Relaxed structures from a DFT study of Ga on Si's site at the C core of the Frank partial of vacancy type in SiC (P63mc)

They can include metastable forms and reference structures, such as a clean host or a free molecule. Learned potentials proposed many of the starting structures, and made any amorphous part.

The defect in the dipole's cell (C360GaSi359, net moment 1 μB), relaxed in r2SCAN:
720
Lattice="15.9459 -19.0004 0.0069 16.0182 19.0004 0.1043 0 0 12.3107" pbc="T T T"
C 15.935 -9.073 0.031
Si 19.472 -8.432 0.049
C 21.251 -8.992 0.052
C 14.198 -6.489 0.05
C 19.481 -6.544 0.072
Si 15.984 -5.93 0.069
Si 21.236 -5.865 0.075
C 16.034 -4.059 0.105
C 21.254 -3.998 0.095
C 10.719 -3.717 0.067
Si 17.797 -3.437 0.11
Si 12.556 -3.342 0.103
C 8.988 2.864 0.12
Si 21.248 3.991 0.147
C 10.688 5.605 0.115
Si 7.112 5.755 0.065
C 16.01 5.93 0.123
C 21.275 5.852 0.106
Si 12.457 6.375 0.118
Si 17.771 6.572 0.115
C 7.125 7.661 0.063
C 12.468 8.253 0.096
C 17.768 8.464 0.091
Si 10.659 8.682 0.086
Si 15.991 9.078 0.091
C 10.663 10.563 0.065
C 17.876 -1.564 0.15
C 12.7 -1.515 0.185
Si 10.994 -0.876 0.237
Si 16.137 -0.935 0.161
Si 21.36 -0.913 0.151
C 16.128 0.93 0.193
Si 14.393 1.55 0.206
Si 19.541 1.552 0.223
C 14.295 3.409 0.161
C 19.493 3.422 0.156
Si 10.733 3.747 0.152
Si 16.033 4.057 0.153
C 11.041 0.913 0.285
C 21.277 0.916 0.305
Si 9.223 1.027 0.395
Ga 6.29 0.288 1.192
C 25.255 0.462 1.346
C 8.009 -3.333 1.399
C 2.613 -2.916 1.447
Si 4.436 -2.301 1.423
C 4.37 -0.394 1.372
Si 0.775 0.323 1.428
C 16.776 -16.752 1.471
C 18.614 -14.195 1.521
C 13.231 -14.037 1.501
Si 15.029 -13.488 1.514
Si 20.401 -13.505 1.548
C 15.041 -11.569 1.543
C 9.73 -11.099 1.518
Si 13.285 -10.823 1.536
C 7.945 -8.388 1.501
Si 11.515 -8.15 1.539
C 6.167 -5.675 1.476
Si 7.974 -5.232 1.459
Si 24.228 -1.104 1.539
C 30.881 -0.307 1.539
Si 27.182 0.531 1.479
C 6.344 2.418 1.491
Si 2.66 2.88 1.473
C 20.398 -11.578 1.574
Si 18.605 -10.992 1.562
C 18.597 -9.092 1.581
C 13.266 -8.931 1.555
C 23.924 -8.745 1.601
Si 16.829 -8.455 1.577
Si 22.118 -8.303 1.596
C 16.845 -6.566 1.604
C 22.118 -6.436 1.611
C 11.523 -6.269 1.557
Si 18.611 -5.936 1.614
Si 13.342 -5.834 1.592
Si 23.866 -5.71 1.601
C 18.648 -4.063 1.643
C 13.403 -3.985 1.638
C 23.844 -3.89 1.598
Si 15.186 -3.419 1.65
Si 20.398 -3.404 1.642
Si 9.825 -3.029 1.609
Si 25.497 -2.977 1.593
C 29.105 -2.935 1.567
C 27.362 2.521 1.563
Si 29.184 3.026 1.576
Si 8.025 3.332 1.63
Si 23.876 3.801 1.577
C 8.034 5.236 1.617
C 23.931 5.647 1.588
Si 25.753 6.004 1.601
Si 9.776 6.103 1.645
Si 20.414 6.509 1.643
C 9.797 7.985 1.628
Si 7.981 8.377 1.605
C 15.123 8.422 1.634
C 20.417 8.391 1.621
Si 23.993 8.723 1.608
Si 13.329 8.941 1.631
Si 18.655 9.078 1.625
C 13.319 10.84 1.608
C 18.641 10.977 1.606
Si 11.51 11.298 1.602
Si 22.202 11.416 1.602
Si 16.856 11.632 1.604
C 11.495 13.213 1.589
C 16.836 13.55 1.583
Si 13.215 14.087 1.581
Si 18.632 14.171 1.577
Si 14.966 16.754 1.555
C 15.282 -1.554 1.698
C 20.493 -1.543 1.684
Si 13.556 -0.918 1.724
Si 18.734 -0.937 1.694
Si 16.961 1.562 1.731
C 11.68 3.319 1.702
C 16.896 3.439 1.695
C 22.091 3.36 1.69
Si 13.411 3.99 1.695
Si 18.642 4.056 1.691
C 13.371 5.84 1.662
C 18.64 5.932 1.658
Si 15.125 6.536 1.658
C 9.961 -1.195 1.8
C 13.568 0.925 1.753
C 18.698 0.928 1.751
Si 11.828 1.506 1.802
Si 22.167 1.515 1.882
C 8.774 -0.133 2.06
C 7.378 -0.619 2.614
Si 24.476 1.276 2.832
Si 7.195 -2.529 2.898
Si 3.531 0.3 2.92
C 14.036 -16.692 3.006
Si 15.869 -16.097 3.015
C 15.91 -14.171 3.048
Si 12.38 -13.297 3.044
Si 8.848 -7.853 3.04
C 8.836 -5.956 3.018
Si 5.314 -4.945 3.007
C 5.349 -3.002 2.967
C 1.689 -0.325 2.968
C 28.053 -0.27 3.041
C 3.579 2.241 3.003
Si 5.396 2.944 3.024
Si 17.71 -13.553 3.064
C 17.715 -11.633 3.094
C 12.383 -11.384 3.071
Si 15.941 -10.968 3.088
Si 21.261 -10.88 3.123
Si 10.637 -10.57 3.06
C 15.935 -9.073 3.109
C 21.251 -8.992 3.13
C 10.601 -8.68 3.071
Si 14.179 -8.367 3.101
Si 19.472 -8.432 3.127
Si 24.798 -8.04 3.141
C 14.198 -6.489 3.128
C 19.481 -6.544 3.15
C 24.799 -6.169 3.139
Si 15.984 -5.93 3.146
Si 10.664 -5.578 3.096
Si 26.521 -5.269 3.135
C 10.716 -3.714 3.147
Si 22.992 -3.316 3.137
C 26.492 -3.34 3.129
Si 28.155 -2.335 3.101
C 23.156 -1.42 3.111
Si 29.953 0.355 3.075
C 24.696 3.094 3.095
Si 26.542 3.325 3.112
C 5.372 4.899 3.089
C 26.6 5.248 3.136
Si 7.113 5.755 3.144
Si 23.074 6.33 3.139
C 7.125 7.661 3.143
C 23.076 8.204 3.145
C 10.663 10.563 3.143
C 21.304 10.846 3.143
C 15.973 10.98 3.148
Si 14.174 11.552 3.143
Si 19.538 11.588 3.141
C 14.145 13.492 3.123
C 19.528 13.507 3.12
Si 15.925 14.186 3.118
C 15.895 16.115 3.098
Si 17.718 16.749 3.086
Si 21.236 -5.865 3.153
C 16.034 -4.059 3.183
C 21.254 -3.998 3.173
Si 17.797 -3.437 3.188
Si 12.553 -3.34 3.182
C 17.876 -1.564 3.228
Si 16.137 -0.935 3.239
Si 21.36 -0.913 3.229
C 8.989 2.867 3.191
C 14.294 3.409 3.239
C 19.492 3.422 3.234
Si 10.733 3.747 3.228
Si 21.248 3.991 3.225
Si 16.033 4.057 3.23
C 10.689 5.605 3.192
C 16.01 5.93 3.201
C 21.275 5.852 3.184
Si 12.457 6.375 3.196
Si 17.77 6.572 3.193
C 12.468 8.253 3.174
C 17.768 8.464 3.169
Si 10.659 8.682 3.164
Si 21.321 8.957 3.156
Si 15.991 9.078 3.169
C 12.696 -1.514 3.264
Si 10.987 -0.875 3.315
C 16.127 0.93 3.27
Si 14.391 1.55 3.282
Si 19.541 1.552 3.3
C 11.043 0.914 3.365
C 21.277 0.916 3.382
Si 9.225 1.031 3.475
Si 6.337 0.241 4.279
C 4.485 -0.355 4.423
C 25.255 0.462 4.424
C 16.776 -16.752 4.55
Si 7.974 -5.234 4.541
C 8.005 -3.336 4.485
C 2.626 -2.9 4.522
Si 4.458 -2.305 4.493
Si 0.774 0.324 4.508
Si 2.659 2.88 4.547
C 18.613 -14.196 4.6
C 13.23 -14.037 4.579
Si 15.029 -13.488 4.591
Si 20.399 -13.504 4.629
C 15.04 -11.569 4.621
C 9.73 -11.099 4.596
Si 18.604 -10.992 4.641
Si 13.285 -10.823 4.614
C 13.266 -8.931 4.633
C 7.945 -8.388 4.579
Si 11.515 -8.15 4.617
C 11.523 -6.268 4.635
C 6.166 -5.676 4.554
C 29.106 -2.935 4.645
Si 24.228 -1.104 4.617
C 30.881 -0.306 4.62
Si 27.181 0.531 4.557
C 6.344 2.296 4.55
C 27.362 2.521 4.641
Si 14.967 16.754 4.634
C 20.397 -11.578 4.655
C 18.597 -9.093 4.659
C 23.924 -8.746 4.679
Si 16.829 -8.455 4.655
Si 22.118 -8.304 4.674
C 16.845 -6.566 4.682
C 22.118 -6.436 4.689
Si 18.611 -5.936 4.692
Si 13.342 -5.834 4.67
Si 23.866 -5.711 4.679
C 18.648 -4.063 4.72
C 13.402 -3.984 4.716
C 23.844 -3.89 4.676
Si 15.186 -3.419 4.727
Si 20.398 -3.404 4.72
Si 9.819 -3.019 4.688
Si 25.497 -2.977 4.671
Si 29.184 3.026 4.654
Si 8.035 3.31 4.705
Si 23.876 3.801 4.655
C 8.028 5.22 4.694
C 23.931 5.647 4.666
C 13.372 5.84 4.74
C 18.64 5.932 4.736
Si 25.753 6.004 4.679
Si 9.776 6.098 4.723
Si 15.126 6.536 4.736
Si 20.414 6.509 4.721
C 9.796 7.981 4.705
Si 7.981 8.376 4.683
C 15.123 8.422 4.712
C 20.417 8.392 4.699
Si 23.993 8.723 4.686
Si 13.329 8.941 4.709
Si 18.655 9.078 4.703
C 13.319 10.84 4.686
C 18.641 10.977 4.684
Si 11.51 11.298 4.68
Si 22.202 11.415 4.68
Si 16.858 11.634 4.682
C 11.495 13.213 4.668
C 16.84 13.556 4.661
Si 13.216 14.087 4.659
Si 18.638 14.175 4.653
C 15.281 -1.554 4.775
C 20.493 -1.543 4.761
Si 13.555 -0.917 4.801
Si 18.734 -0.937 4.771
C 13.57 0.925 4.831
C 18.697 0.928 4.828
Si 16.961 1.562 4.808
C 11.68 3.32 4.78
C 16.896 3.439 4.772
C 22.091 3.36 4.768
Si 13.411 3.99 4.772
Si 18.642 4.056 4.768
C 9.95 -1.183 4.883
Si 11.831 1.506 4.88
Si 22.167 1.515 4.96
C 8.771 -0.077 5.13
C 7.297 -0.56 5.65
Si 24.476 1.276 5.91
C 5.348 -3.001 6.045
Si 7.183 -2.516 5.969
C 1.713 -0.323 6.035
Si 3.56 0.309 5.997
C 14.036 -16.691 6.084
Si 15.869 -16.097 6.093
C 15.91 -14.171 6.126
Si 17.709 -13.554 6.141
Si 12.38 -13.297 6.122
C 12.382 -11.384 6.148
Si 10.636 -10.57 6.138
C 10.601 -8.68 6.149
Si 8.848 -7.853 6.118
C 8.837 -5.956 6.097
Si 5.314 -4.947 6.085
C 28.053 -0.27 6.12
C 3.582 2.24 6.079
Si 5.398 2.914 6.101
C 17.715 -11.635 6.172
Si 15.941 -10.969 6.165
Si 21.262 -10.881 6.2
C 15.936 -9.073 6.187
C 21.252 -8.993 6.208
Si 14.179 -8.367 6.179
Si 19.473 -8.433 6.205
Si 24.798 -8.041 6.219
C 14.199 -6.489 6.205
C 19.482 -6.545 6.228
C 24.8 -6.17 6.217
Si 15.984 -5.93 6.224
Si 21.237 -5.865 6.23
Si 10.664 -5.576 6.173
Si 26.521 -5.269 6.213
C 10.714 -3.71 6.224
Si 22.992 -3.316 6.214
C 26.492 -3.339 6.207
Si 28.156 -2.334 6.179
C 23.156 -1.42 6.188
Si 29.954 0.356 6.153
C 24.696 3.094 6.172
Si 26.541 3.325 6.19
C 5.379 4.877 6.157
C 26.599 5.248 6.213
Si 7.114 5.748 6.22
Si 23.073 6.33 6.217
C 7.125 7.655 6.22
C 23.076 8.204 6.223
C 17.768 8.464 6.246
Si 10.659 8.681 6.242
Si 21.321 8.957 6.234
Si 15.991 9.079 6.246
C 10.663 10.562 6.221
C 21.304 10.847 6.221
C 15.974 10.982 6.225
Si 14.174 11.552 6.22
Si 19.538 11.588 6.219
C 14.147 13.494 6.201
C 19.529 13.508 6.198
Si 15.928 14.189 6.196
C 15.901 16.118 6.175
Si 17.727 16.752 6.163
C 16.034 -4.059 6.26
C 21.254 -3.998 6.25
Si 17.798 -3.437 6.266
Si 12.553 -3.339 6.259
C 17.877 -1.564 6.305
C 12.695 -1.513 6.342
Si 16.138 -0.935 6.315
Si 21.36 -0.913 6.306
C 16.128 0.93 6.347
C 8.99 2.866 6.273
C 14.295 3.409 6.316
C 19.492 3.422 6.312
Si 10.735 3.748 6.307
Si 21.248 3.991 6.302
Si 16.033 4.057 6.308
C 10.689 5.605 6.27
C 16.011 5.93 6.278
C 21.275 5.852 6.262
Si 12.458 6.375 6.274
Si 17.771 6.572 6.271
C 12.468 8.253 6.252
Si 10.986 -0.873 6.392
C 11.05 0.916 6.446
Si 14.393 1.55 6.36
Si 19.541 1.552 6.378
C 21.276 0.916 6.46
Si 9.235 1.032 6.552
Si 6.338 0.242 7.37
C 4.488 -0.354 7.505
C 25.255 0.462 7.501
C 16.779 -16.751 7.626
C 6.167 -5.674 7.632
Si 7.973 -5.228 7.615
C 8.002 -3.321 7.557
C 2.628 -2.899 7.601
Si 4.458 -2.305 7.575
Si 0.786 0.325 7.583
Si 27.181 0.531 7.635
C 6.346 2.291 7.632
Si 2.661 2.88 7.627
C 18.615 -14.198 7.676
C 13.23 -14.037 7.656
Si 15.029 -13.487 7.669
Si 20.403 -13.515 7.703
C 15.04 -11.569 7.698
C 20.399 -11.585 7.729
C 9.73 -11.099 7.673
Si 18.606 -10.995 7.717
Si 13.285 -10.823 7.692
C 18.598 -9.095 7.737
C 13.266 -8.931 7.71
Si 16.83 -8.456 7.733
C 7.944 -8.389 7.656
Si 11.515 -8.15 7.693
C 11.524 -6.268 7.711
Si 13.343 -5.834 7.746
Si 25.497 -2.977 7.748
C 29.108 -2.933 7.722
Si 24.228 -1.104 7.695
C 30.889 -0.305 7.694
C 27.362 2.521 7.718
Si 29.184 3.027 7.731
Si 23.876 3.801 7.733
C 23.931 5.647 7.744
C 11.496 13.213 7.745
C 16.841 13.557 7.739
Si 13.217 14.088 7.737
Si 18.639 14.176 7.732
Si 14.97 16.756 7.711
C 23.924 -8.747 7.756
Si 22.118 -8.304 7.751
C 16.846 -6.567 7.759
C 22.118 -6.436 7.766
Si 18.611 -5.936 7.77
Si 23.866 -5.71 7.756
C 18.648 -4.063 7.798
C 13.404 -3.985 7.792
C 23.844 -3.89 7.754
Si 15.187 -3.419 7.804
Si 20.398 -3.404 7.798
Si 9.819 -3.018 7.766
C 20.493 -1.543 7.839
Si 18.734 -0.937 7.849
Si 8.035 3.309 7.785
C 22.091 3.36 7.846
Si 18.642 4.056 7.846
C 8.027 5.218 7.773
C 13.372 5.841 7.817
C 18.641 5.932 7.813
Si 25.753 6.003 7.757
Si 9.776 6.097 7.801
Si 15.126 6.537 7.813
Si 20.415 6.509 7.799
C 9.796 7.98 7.783
Si 7.98 8.374 7.761
C 15.123 8.423 7.79
C 20.417 8.392 7.777
Si 23.993 8.722 7.763
Si 13.329 8.941 7.786
Si 18.655 9.079 7.781
C 13.319 10.841 7.763
C 18.642 10.977 7.762
Si 11.51 11.298 7.757
Si 22.202 11.415 7.757
Si 16.858 11.635 7.759
C 15.283 -1.554 7.852
Si 13.558 -0.917 7.877
C 13.575 0.925 7.909
C 18.698 0.928 7.906
Si 16.961 1.562 7.886
C 11.681 3.321 7.858
C 16.896 3.439 7.85
Si 13.413 3.991 7.85
C 9.949 -1.183 7.964
Si 11.838 1.508 7.957
Si 22.167 1.515 8.038
C 8.768 -0.088 8.208
C 7.296 -0.563 8.726
Si 24.476 1.276 8.988
C 5.348 -3 9.125
Si 7.184 -2.514 9.053
C 1.716 -0.323 9.113
Si 3.564 0.309 9.083
C 14.037 -16.691 9.16
Si 15.87 -16.097 9.171
C 15.91 -14.171 9.203
Si 17.709 -13.554 9.219
Si 12.38 -13.297 9.2
C 17.715 -11.635 9.249
C 12.382 -11.384 9.226
Si 15.941 -10.969 9.243
Si 10.637 -10.57 9.215
C 10.601 -8.68 9.226
Si 8.848 -7.853 9.194
C 8.838 -5.957 9.17
Si 10.665 -5.578 9.249
Si 5.315 -4.946 9.164
C 28.054 -0.27 9.195
Si 29.954 0.356 9.228
C 3.584 2.24 9.159
Si 5.4 2.913 9.185
C 5.379 4.876 9.235
Si 17.727 16.752 9.243
Si 21.262 -10.881 9.276
C 15.936 -9.073 9.264
C 21.252 -8.993 9.284
Si 14.179 -8.367 9.256
Si 19.473 -8.433 9.282
Si 24.798 -8.041 9.296
C 14.199 -6.489 9.283
C 19.482 -6.545 9.305
C 24.8 -6.17 9.294
Si 15.984 -5.93 9.301
Si 21.236 -5.865 9.308
Si 26.521 -5.269 9.29
C 16.034 -4.059 9.337
C 21.254 -3.999 9.328
C 10.718 -3.713 9.298
Si 17.798 -3.437 9.343
Si 12.556 -3.341 9.335
Si 22.992 -3.316 9.292
C 26.492 -3.339 9.284
Si 28.156 -2.334 9.256
C 23.155 -1.42 9.266
C 24.696 3.094 9.25
Si 26.541 3.325 9.267
C 26.599 5.248 9.291
C 10.689 5.605 9.348
Si 7.114 5.748 9.299
C 21.275 5.852 9.34
Si 23.073 6.33 9.294
Si 17.771 6.572 9.349
C 7.125 7.655 9.297
C 23.076 8.204 9.301
C 12.468 8.253 9.329
C 17.768 8.464 9.324
Si 10.659 8.681 9.319
Si 21.321 8.957 9.311
Si 15.991 9.079 9.324
C 10.663 10.562 9.298
C 21.304 10.847 9.299
C 15.974 10.982 9.302
Si 14.174 11.553 9.298
Si 19.538 11.588 9.297
C 14.147 13.494 9.279
C 19.529 13.509 9.276
Si 15.929 14.189 9.274
C 15.902 16.118 9.253
C 17.877 -1.564 9.383
C 12.702 -1.514 9.416
Si 16.138 -0.935 9.393
Si 21.36 -0.913 9.384
C 16.129 0.93 9.426
Si 14.394 1.55 9.439
C 8.991 2.867 9.352
C 14.295 3.409 9.395
C 19.492 3.422 9.389
Si 10.737 3.749 9.385
Si 21.248 3.991 9.38
Si 16.034 4.057 9.386
C 16.011 5.93 9.356
Si 12.458 6.375 9.352
Si 10.997 -0.874 9.467
C 11.055 0.915 9.52
C 21.276 0.916 9.538
Si 19.541 1.552 9.455
Si 9.246 1.036 9.622
Si 6.342 0.24 10.466
C 8.01 -3.339 10.63
C 4.49 -0.355 10.595
C 25.255 0.462 10.579
C 16.778 -16.751 10.703
C 13.231 -14.037 10.734
Si 15.029 -13.488 10.747
C 7.945 -8.388 10.733
C 6.167 -5.675 10.71
Si 7.975 -5.235 10.69
C 2.628 -2.899 10.68
Si 4.46 -2.304 10.658
Si 0.777 0.324 10.659
Si 27.182 0.531 10.712
C 6.347 2.296 10.718
Si 2.662 2.879 10.708
C 18.614 -14.197 10.753
Si 20.399 -13.505 10.778
C 15.04 -11.569 10.776
C 20.397 -11.578 10.803
C 9.73 -11.099 10.751
Si 18.604 -10.992 10.794
Si 13.285 -10.823 10.769
C 18.597 -9.093 10.814
C 13.267 -8.931 10.788
C 23.924 -8.746 10.833
Si 16.829 -8.455 10.81
Si 22.118 -8.304 10.829
Si 11.515 -8.15 10.771
C 16.845 -6.566 10.837
C 22.118 -6.436 10.844
C 11.524 -6.269 10.788
Si 18.611 -5.936 10.847
Si 13.343 -5.835 10.824
Si 23.866 -5.711 10.834
C 23.844 -3.89 10.831
Si 9.825 -3.029 10.841
Si 25.497 -2.977 10.826
C 29.106 -2.934 10.799
Si 24.228 -1.104 10.772
C 30.882 -0.306 10.768
C 27.362 2.521 10.796
Si 29.184 3.026 10.809
Si 23.876 3.801 10.81
C 23.931 5.647 10.821
Si 25.753 6.004 10.834
Si 7.981 8.376 10.838
Si 23.993 8.723 10.841
C 13.319 10.84 10.841
C 18.642 10.977 10.84
Si 11.51 11.298 10.835
Si 22.202 11.416 10.836
Si 16.858 11.634 10.837
C 11.495 13.213 10.822
C 16.841 13.556 10.817
Si 13.216 14.087 10.814
Si 18.639 14.176 10.811
Si 14.968 16.755 10.788
C 18.648 -4.063 10.876
C 13.404 -3.985 10.87
Si 15.187 -3.419 10.882
Si 20.398 -3.404 10.875
C 15.283 -1.554 10.93
C 20.493 -1.543 10.917
Si 18.734 -0.937 10.927
Si 8.034 3.309 10.866
C 11.681 3.32 10.937
C 16.896 3.439 10.928
C 22.091 3.36 10.923
Si 13.412 3.99 10.928
Si 18.642 4.056 10.924
C 8.027 5.219 10.851
C 13.372 5.841 10.895
C 18.641 5.932 10.891
Si 9.775 6.098 10.879
Si 15.126 6.537 10.891
Si 20.415 6.51 10.876
C 9.796 7.981 10.861
C 15.123 8.422 10.867
C 20.417 8.392 10.854
Si 13.329 8.941 10.864
Si 18.655 9.079 10.858
C 9.968 -1.195 11.031
Si 13.558 -0.917 10.955
C 13.572 0.925 10.987
C 18.698 0.928 10.984
Si 11.835 1.507 11.037
Si 16.961 1.562 10.964
Si 22.167 1.515 11.115
C 8.784 -0.137 11.269
C 7.367 -0.629 11.724
Si 7.192 -2.519 12.119
Si 24.476 1.276 12.065
C 14.036 -16.691 12.238
Si 15.87 -16.097 12.248
C 8.838 -5.957 12.249
Si 5.315 -4.942 12.242
C 5.349 -2.996 12.205
C 1.693 -0.324 12.183
Si 3.541 0.301 12.171
C 3.584 2.241 12.239
C 15.911 -14.171 12.281
Si 17.71 -13.553 12.296
Si 12.38 -13.297 12.277
C 17.715 -11.633 12.326
C 12.383 -11.384 12.304
Si 15.941 -10.968 12.32
Si 10.637 -10.57 12.293
C 10.602 -8.68 12.303
Si 14.179 -8.367 12.334
Si 8.848 -7.854 12.272
Si 10.665 -5.58 12.328
Si 28.155 -2.334 12.334
C 23.156 -1.42 12.344
C 28.053 -0.27 12.273
Si 29.954 0.355 12.306
Si 5.4 2.941 12.271
C 24.696 3.094 12.328
Si 26.542 3.325 12.345
C 5.372 4.899 12.304
C 15.896 16.115 12.33
Si 17.72 16.75 12.321
Si 21.261 -10.88 12.353
Si 24.798 -8.04 12.374
C 24.799 -6.169 12.372
Si 26.521 -5.269 12.368
Si 22.992 -3.316 12.369
C 26.492 -3.34 12.361
C 26.6 5.248 12.369
Si 23.074 6.33 12.372
C 23.076 8.204 12.378
Si 21.321 8.957 12.389
C 21.304 10.847 12.377
C 15.973 10.98 12.379
Si 14.174 11.552 12.375
Si 19.539 11.588 12.375
C 14.145 13.492 12.356
C 19.529 13.508 12.354
Si 15.926 14.187 12.352
